Computed values

compound & symmetry & system & functional & remark & result \\
\hline
ZnInGaO$_4$ (zinc indium gallium oxide) & R3m & Ba$_{In}$ & DD-RSH-CAM & a lower state may be missing; the host's gap may be too wide; this method missed its lab check & (0/1−) CTL above the VBM 1.61 eV; (0/1−) CTL below the CBM 2.86 eV \\
unsupported ($\bar{1}$01) nanosheet comprising 8 cationic layers of m-HfO$_2$ (P21/c) & - & adsorbate density 2 H$_2$O/35 Å² on each face & r2SCAN+rVV10 & not checked against measurements; sensitive to the arrangement of H; the k-mesh can miss a band edge & ionization energy averaged over both surfaces 6.57 eV; E$_{ea}$ averaged over the two sides 1.91 eV; calculated VBM–CBM gap (counting any surface states) 4.65 eV \\
Ca and Ti co-doped wurtzite Al$_{0.67}$Sc$_{0.33}$N (4.17% and 4.17% of cation sites, respectively) & - & 0 GPa, Al$_{28}$Sc$_{16}$Ti$_2$Ca$_2$N$_{48}$ quasirandom supercell, single configuration & r2SCAN+rVV10 & - & density (ρ) 3.400 g cm⁻³; effective polar phonon frequency perpendicular to c 595 cm-1; effective polar phonon frequency parallel to c 479 cm-1 \\
clean (110) surface of RuAl & - & surface Al atom (bonded to 6 Ru and 4 Al, and to Al of the adsorbate; 0.1 Å below the adsorbate-free surface's top heavy atom) beside intact adsorbed Al(NMe2)3, coverage 1.00 × 10¹⁴ cm⁻² & r2SCAN on r2SCAN+rVV10 geometries & - & Bader charge on Al in the ground state 1.77 e; Al Bader charge (core-hole state, incl. hole charge) 0.14 e \\